K2TlVSe4(1 0 0) surface (space group I-42m, tetragonal) (7.8-Å-thick slab) was studied in GGA-PBEsol, where its VBM depth below vacuum equals 5.55 eV. Within vdW-DF-cx, Mg4NiAu2(10-10) surface (space group R-3m, rhombohedral) (6.4-Å-thick slab) is found to have a density of states within about 0.2 eV of the Fermi energy of 0.436 states/eV per atom. CoPtNi3(1 1 0) surface (space group I4mm, tetragonal) (5.5-Å-thick slab) was studied in GGA-PBEsol, where its net spin moment equals 0.85 μB/atom. Within r²SCAN, a nickel dopant on an iron site (Ni_Fe) in W2FeB2 (space group P4/mbm, tetragonal) (1 out of 6) is found to have a ΔE_sub of -0.02 eV. Within HSE, TiMn2Ga5 (space group I4/mmm, tetragonal) is found to have a density of states within about 0.2 eV of the Fermi energy of 0.225 states/eV per atom, an electron spin polarization in an energy window around E_F of -35.63 % and a maximum atom-resolved spin moment of 3.509 μB. A neutral Mo vacancy in MoCuAl2 (space group Cmmm) (32-atom cell, from the pure elements) was studied in MS-B86bl (remark: doubtful: it includes the strain energy of another functional's geometry), where its ΔE_f equals 1.32 eV. Within LDA, a tellurium dopant on an arsenic site (Te_As) in cobaltite (cobalt sulfarsenide) (1 out of 8) (remark: doubtful: the moment doesn't fit the electron count, so bands are partly filled on this k-mesh) is found to have a total magnetic moment per cell of 0.627 μB and a maximum atom-resolved spin moment of 0.095 μB. Within HSE, Nb6Mo5Mn (space group Immm, orthorhombic) is found to have a density of states within about 0.4 eV of the Fermi energy of 0.562 states/eV per atom. A zirconium dopant on a tantalum site (Zr_Ta) in TaVPd6 (space group P4/mmm, tetragonal) (1 out of 4) was studied in r²SCAN, where its ΔE_sub equals -1.47 eV. A chlorine dopant on a fluorine site (Cl_F) in K3H2F (space group I4/mmm, tetragonal) (1 out of 9) was studied in B1WC, where its calculated largest spacing between adjacent energy levels near the Fermi level equals 5.045 eV and its calculated gap between the highest occupied and lowest unoccupied levels equals 5.045 eV. Within r²SCAN, the (10-10) surface of CrRhAs (space group P-62m) (11.1 Å film) (remark: not the ground state) is found to have a ⟨d_NN⟩ of 2.496 Å, a separation of the film's two opposite outermost atomic planes of 9.776 Å and a shortest nearest-neighbor distance of 2.428 Å. Mg2YAu2 (space group I4/mmm, tetragonal) was studied in r²SCAN, where its unit cell dimension a equals 4.090 Å, its unit-cell parameter c equals 12.75 Å, its density ρ equals 8.277 g/cm^3, its ⟨d_NN⟩ equals 2.829 Å and its shortest nearest-neighbor distance equals 2.736 Å. Sr8RhAu2 (space group C2/m, monoclinic) was studied in PET-MAD-S 1.6 (machine-learned potential), where its mean atomic volume equals 41.0 Å³ per atom. Within LDA, a neutral selenium vacancy (Vac_Se) (site 1 of 3) in W3VS5Se3 (space group P3m1, trigonal) (simulation box of 36 atoms) is found to have a density of states within about 0.4 eV of the Fermi energy of 0.189 states/eV per atom. MnSn(10-10) surface (space group P6/mmm, hexagonal) (7.7-Å-thick slab) was studied in HISS, where its net spin moment equals 2.11 μB/atom. Within GGA-PBEsol, CuAsSe (space group Pnma) is found to have a density of states within about 0.4 eV of the Fermi energy of 0.163 states/eV per atom.